r2SCAN+rVV10 gives monoclinic Bi13Ba6Se26 (Pm) a bulk modulus of 41 GPa.

r2SCAN+rVV10 gives hexagonal AlMg3Ca2 (P63/mmc) a bulk modulus of 38 GPa.